DFT results

With r2SCAN, we obtain for Co2GeS4 (I-4, #82) a bulk modulus B0 of 50 GPa.